First-principles data

Formula  System  Method  Remark  Isotropic ¹⁷O hyperfine constant a<sub>iso</sub> [MHz]  Smallest-magnitude ¹⁷O A-tensor principal component [MHz]  Principal ¹⁷O HFCC (middle in magnitude) [MHz]  Largest-magnitude principal value of the ¹⁷O hyperfine tensor [MHz]
amorphous InGaZnO4 of low density (4.75 g/cm³)  O atom (neighbours Ga at 1.83 Å (which has 3 O), Ga at 1.85 Å (4 O), In at 2.46 Å (5 O); 2.86 Å from the defect) at an O vacancy (charge +1; the missing O was bonded to 2 In, 1 Ga and 1 Zn; nearest metals Ga at 2.1 Å, In at 2.1 Å, Zn at 2.6 Å, In at 2.6 Å and Zn at 3.5 Å)  HSE06 on r²SCAN geometries  not checked against measurements; a learned potential made the glass; this form is never the stable one in HSE06  -65.4  -47.9  -48.5  -99.7
amorphous In-Ga-Zn oxide (In:Ga:Zn = 1:2:1)  O atom (neighbours Ga at 1.86 Å (which has 4 O), Ga at 1.88 Å (4 O), Zn at 2.11 Å (4 O); 2.43 Å from the defect) at interstitial H (charge 0; as H on metal; nearest metals Zn at 1.8 Å, Ga at 2.5 Å, Ga at 2.9 Å, Ga at 3.0 Å and Ga at 3.1 Å)  HSE06 on r²SCAN geometries  a learned potential made the glass; this form is never the stable one in HSE06  -41.7  -29.9  -30.2  -65.2